First-principles data

BLYP gives the neutral v(Sn) defect in Cd3 O12 Sn3 W1 (space group R3, rhombohedral) (38-atom cell, μ_i = μ_i(pure element)) (remark: doubtful: it includes the strain energy of another functional's geometry) an E_f of 9.23 eV.

SevenNet-0 (machine-learned potential) predicts that the neutral v(La) defect (12-fold site) in Al1 Au1 La1 (space group Imm2, orthorhombic) (24-atom cell, μ_i = μ_i(pure element)) has an E_f of 2.23 eV.

DFT (r2SCAN) gives the neutral Cr(Pt) defect in Cr1 Pt1 (space group P4/mmm, tetragonal) (32-atom host supercell, Cr-rich regime) (remark: not the ground state; doubtful: it includes the strain energy of another functional's geometry) an E_f of -0.40 eV.

DFT (PBEsol) gives the neutral Al(In) defect (site 1 of 2) in ordered In₀.₈Al₀.₂As (space group Cm, monoclinic) (30-atom cell, μ_i = μ_i(pure element)) an E_f of -0.43 eV.

DFT (LDA) predicts that the neutral Nᵢ defect in Ag1 Ba1 Ga6 (space group P4/mmm, tetragonal) (32-atom cell, μ_i = μ_i(pure element)) (remark: doubtful: it includes the strain energy of another functional's geometry) has an E_f of -0.37 eV.

DFT (LDA) predicts that the neutral v(Sb) defect (site 1 of 5) in As1 In6 Sb5 (space group P4mm, tetragonal) (24-atom cell, μ_i = μ_i(pure element)) (remark: doubtful: it includes the strain energy of another functional's geometry) has an E_f of 0.75 eV.

r2SCAN+rVV10 predicts that a neutral O vacancy (site 2 of 4) in CuInW2O8 (space group P2) (24-atom cell, from the pure elements) has an E_f of 5.22 eV.

r2SCAN+D3(BJ) predicts that a neutral Zr-on-Nb antisite in Zr2TiNbN4 (space group P-6m2) (72-atom cell, from the pure elements) has an E_f of -1.21 eV.

hybrid DFT (HSE06) predicts that the neutral v(Fe) defect (6-fold site) in Fe5 Gd1 (space group P6/mmm, hexagonal) (36-atom host supercell, Fe-rich regime) (remark: doubtful: it includes the strain energy of another functional's geometry) has an E_f of 0.76 eV.

r2SCAN+D3(BJ)-ATM gives a neutral Pd vacancy (site 1 of 5) in TiPd14Sn (space group P4/mmm) (32-atom cell, from the pure elements) an E_f of 1.60 eV.

DFT (PBEsol) predicts that a neutral Sn vacancy in La5CoSn (space group P4/mmm) (28-atom cell, from the pure elements) has an E_f of 3.74 eV.

PET-OMAD-S (machine-learned potential) gives the neutral Sn(Ca) defect in Ca2 Co1 Sn8 (space group P4/mmm, tetragonal) (33-atom cell, μ_i = μ_i(pure element)) an E_f of 2.13 eV.

hybrid DFT (HSE06) gives a neutral Au-on-Sr antisite in Sr2CoAuN (space group P4/mmm) (30-atom cell, from the pure elements) (remark: doubtful: it includes the strain energy of another functional's geometry) an E_f of 2.28 eV.

optB88-vdW predicts that the neutral Al(Pt) defect in Al2 Co2 Mo3 Pt1 (space group Pm, monoclinic) (32-atom cell, μ_i = μ_i(pure element)) (remark: doubtful: it includes the strain energy of another functional's geometry) has an E_f of 0.94 eV.

DFT (PBEsol) predicts that the neutral Al(Ti) defect in Al2 Ni1 Ti1 (space group P3m1, trigonal) (36-atom cell, μ_i = μ_i(pure element)) has an E_f of -0.45 eV.

hybrid DFT (HSE06) gives a neutral F interstitial in AuAsO3 (space group C2/m) (30-atom cell, from the pure elements) (remark: doubtful: it includes the strain energy of another functional's geometry) an E_f of 0.24 eV.

MACE-MPA-0 (machine-learned potential) predicts that a neutral Mn vacancy in HMnCl3 (space group P-1) (30-atom cell, from the pure elements) (remark: not the ground state; doubtful: it includes the strain energy of another functional's geometry) has an E_f of 1.73 eV.

MACE-MPA-0 (machine-learned potential) gives the neutral P(Au) defect in Au1 P1 Sr1 (space group I4̄m2, tetragonal) (30-atom cell, μ_i = μ_i(pure element)) an E_f of 0.23 eV.

r2SCAN+SOC gives the neutral Heᵢ defect in Br5 Fr2 Nb1 Se1 (space group I4mm, tetragonal) (36-atom cell, μ_i = μ_i(pure element)) (remark: doubtful: it includes the strain energy of another functional's geometry) an E_f of 0.15 eV.

PET-MAD-S 1.6 (machine-learned potential) predicts that the neutral Zr(Sn) defect in S1 Sn3 Zr5 (space group P6₃/mcm, hexagonal) (36-atom cell, μ_i = μ_i(pure element)) has an E_f of 2.35 eV.

DFT (PBEsol) predicts that the neutral W(Nb) defect in Nb1 O4 W1 (space group I4₁md, tetragonal) (36-atom cell, μ_i = μ_i(pure element)) has an E_f of 1.89 eV.

GAM gives the neutral Pt(Ti) defect (site 2 of 2) in ordered TiPtGe₀.₂₅Si₀.₇₅ (space group I4̄2m, tetragonal) (24-atom cell, μ_i = μ_i(pure element)) an E_f of 3.11 eV.

r2SCAN+rVV10 gives a neutral Cl vacancy in AlCl3 (space group R-3) (32-atom cell, Al-rich) an E_f of 1.91 eV.

rev-vdW-DF2 gives the neutral Au(Pt) defect in Au1 Mg4 Pd1 Pt2 (space group R3̄m, rhombohedral) (32-atom cell, μ_i = μ_i(pure element)) (remark: doubtful: it includes the strain energy of another functional's geometry) an E_f of 0.49 eV.